{"formula": "Se₅S", "sg": "P1, #1", "case": "uniaxial strain ∥ [001]: +2%", "xc": "GW (G0W0 from PBE)", "calculated energy gap [eV]": 1.8}
{"formula": "beta-SnF₂", "xc": "DFT-PBEsol", "structural energy difference relative to the P41212 form [meV/atom]": 0.01}
{"formula": "Na₂P₂Te₃S₃", "sg": "Cm, #8", "xc": "DFT-PBE", "crystallographic density D_x [g/cm3]": 3.190, "average nearest-neighbor distance ⟨d_NN⟩ [Å]": 2.418, "cell parameter a [Å]": 10.78, "length of lattice vector b [Å]": 9.700, "length of lattice vector c [Å]": 7.025, "conventional unit cell angle β [degrees]": 123.7}
{"formula": "W₂Re", "sg": "Fmmm, #69", "case": "-1% (001) biaxial strain", "xc": "DFT (LDA)", "DOS near E_F (about ±0.2 eV) [states/eV per atom]": 0.754, "average v_F [10⁵ m/s]": 6.943}
{"formula": "L10 NiPt", "sg": "P4/mmm, #123", "xc": "revPBE", "mean atomic volume [Å³/atom]": 14}
{"formula": "Ta₄VC₅", "sg": "R3̄m, #166", "case": "+1% (0001) biaxial strain", "xc": "DFT-PBE", "mean atomic volume [Å³/atom]": 11}
{"formula": "MgHf", "sg": "R3̄m, #166", "xc": "DFT-r2SCAN", "lowest optical-branch frequency at the BZ center (negative for an imaginary mode) [cm^-1]": 112.4}
{"formula": "InBPSb", "sg": "Pmm2, #25", "xc": "DFT-PBEsol", "DOS near E_F (about ±0.2 eV) [states/eV per atom]": 0.454, "average v_F [10⁵ m/s]": 6.846}
{"formula": "InAlPAs", "sg": "R3m", "xc": "DFT-r2SCAN", "calculated min. direct gap [eV]": 1.302}
{"formula": "antifluorite K₂S", "xc": "DFT (LDA)", "cell parameter a [Å]": 7.200, "crystallographic density D_x [g/cm3]": 1.962, "average nearest-neighbor distance ⟨d_NN⟩ [Å]": 3.118, "experiment": "a = 7.406 Å (cubic), density = 1.74 g/cm³"}
{"formula": "ordered Al₀.₇₅Ga₀.₂₅H₃", "sg": "R3̄m, #166", "xc": "DFT-PBEsol", "ΔH_f [eV/atom]": 0.0}
{"formula": "AuCuSn₂", "sg": "P3m1, #156", "case": "-3.6% (0001) biaxial strain", "xc": "DFT-PBE", "remark": "doubtful", "strain energy per atom [meV/atom]": 27.06}
{"formula": "MgCd₂STe₂", "sg": "Imm2, #44", "xc": "DFT-PBE", "mean atomic volume [Å³/atom]": 32}
{"formula": "PdIrSi", "sg": "Amm2, #38", "xc": "PET-OMat-S (machine-learned potential)", "remark": "without LO-TO splitting", "highest optical phonon frequency at Γ [cm^-1]": 415}
{"formula": "Cd₅Hg₂SeTe₆", "sg": "Imm2, #44", "case": "+2% (001) biaxial strain", "xc": "PET-OMAD-S+D3(BJ) (machine-learned potential)", "mean atomic volume [Å³/atom]": 32}
{"formula": "ordered Sn₀.₅Ge₀.₂₅Si₀.₂₅", "sg": "P4̄m2, #115", "xc": "PBE+D3", "mean atomic volume [Å³/atom]": 29}